{"compound": "In4GeSb2Te", "space_group": "I-42m", "method": "PET-MAD-S 1.6+D3(BJ) (machine-learned potential)", "volume [Å³ per atom]": 33.2}
{"compound": "MgCu2GeTe2Se2", "space_group": "Fmm2", "method": "LDA", "theoretical band gap [eV]": 0.00}
{"compound": "SiN2", "space_group": "Pa-3", "system": "+1% uniaxial strain along [111]", "method": "r²SCAN", "lowest optical phonon at the zone centre (negative if imaginary) [cm⁻¹]": 415.8, "mean electronic relative permittivity": 5.229, "long-wavelength refractive index (mean over directions)": 2.287, "birefringence (extraordinary less ordinary index)": 0.014}
{"compound": "Cd3SSe2", "space_group": "I-4m2", "method": "PET-OMat-S (machine-learned potential)", "remark": "without LO-TO splitting", "top optical phonon [cm⁻¹]": 242}
{"compound": "CoPdCu2N", "space_group": "P4/mmm", "method": "r²SCAN", "lowest optical phonon at the zone centre (negative if imaginary) [cm⁻¹]": 121.0}
{"compound": "Lu3ScSe3O4", "space_group": "Amm2", "system": "on the lattice of Lu3ScS3O4", "method": "PBEsol", "remark": "doubtful: the k-mesh, or the interpolation on it, may be too coarse", "mean electronic relative permittivity": 14.88}
{"compound": "Ga4S4TeSe", "space_group": "Imm2", "method": "evGW0@r2SCAN", "theoretical band gap [eV]": 3.77}
{"compound": "VFe2Cu", "space_group": "I-4m2", "method": "r²SCAN", "remark": "doubtful", "lowest optical phonon at the zone centre (negative if imaginary) [cm⁻¹]": 185.7}
{"compound": "LiVCoAl", "space_group": "F-43m", "system": "-1.2% biaxial strain in the (001) plane", "method": "HSE06", "theoretical band gap [eV]": 0.84}
{"compound": "YSF", "space_group": "Pnma", "system": "-3% biaxial strain in the (001) plane, other dimensions held", "method": "r²SCAN", "mean distance to the nearest neighbour [Å]": 2.390, "shortest distance from S to its first shell of neighbours [Å]": 2.685, "longest distance from S to its first shell of neighbours [Å]": 3.053}
{"compound": "ZnTe (zinc telluride)", "space_group": "P6422", "system": "+2.25% uniaxial strain along [0001]", "method": "HSE06", "theoretical smallest direct gap [eV]": 1.445, "energy relative to the unstrained cell [meV/atom]": 2.904, "uniaxial stress, positive in tension [GPa]": 1.599, "experiment": "unstrained ZnTe (sphalerite, F-43m): band gap 2.25 eV (at Γ)"}
{"compound": "TiIn3", "space_group": "I4/mmm", "method": "HSE12s", "elastic Debye temperature [K]": 289.2}
{"compound": "TaRhCo", "space_group": "P63/mmc", "method": "HSE06", "bulk modulus [GPa]": 279}
{"compound": "Cu3O", "space_group": "P-31m", "method": "SevenNet-l3i5 (machine-learned potential)", "remark": "doubtful: it relaxed to a cell whose proportions differ from the given one's by over 8%", "lowest optical phonon at the zone centre (negative if imaginary) [cm⁻¹]": 99.75}
{"compound": "Ca3SeSiC2", "space_group": "Cmmm", "method": "HSE06", "hole mass (harmonic mean over directions) [m_e]": 0.746, "highest zone-centre vibration of the computed cell [cm⁻¹]": 1133}
{"compound": "YAu5", "space_group": "P-62m", "method": "HSE06", "remark": "doubtful: the average over energy may be far from the value at the Fermi level itself, and can even change the other way", "density of states within about 0.2 eV of the Fermi level [states/eV per atom]": 0.360}
{"compound": "HgZn4STe4", "space_group": "R3m", "system": "+0.5% uniaxial strain along [1-100]", "method": "r2SCAN50+SOC", "volume [Å³ per atom]": 27.6}
{"compound": "AlPS3Se", "space_group": "P1", "system": "+0.8% biaxial strain in the (001) plane", "method": "r²SCAN", "volume [Å³ per atom]": 24.0}
{"compound": "Ca2GeO4 (calcium orthogermanate)", "space_group": "Pbam", "method": "AM05", "hole mass (harmonic mean over directions) [m_e]": 1.901}
{"compound": "Pt5Zn3", "space_group": "R-3m", "method": "PET-MAD-S 1.6 (machine-learned potential)", "energy of formation [eV per atom]": -0.44}
{"compound": "In2SnF4", "space_group": "I4/mmm", "method": "LDA", "volume [Å³ per atom]": 17.0}
{"compound": "Ba2HFI2", "space_group": "P-4m2", "method": "vdW-DF2", "energy of formation [eV per atom]": -2.39}
{"compound": "L12 FePd3", "method": "MS-PBEl", "volume [Å³ per atom]": 14.2}
{"compound": "PbSi3CGe3", "space_group": "Pmm2", "system": "+2.4% biaxial strain in the (100) plane", "method": "GFN1-xTB (tight binding)", "density of states within about 0.2 eV of the Fermi level [states/eV per atom]": 0.025, "energy relative to the unstrained cell [meV/atom]": 11.39, "mean in-plane stress, positive in tension [GPa]": 3.301}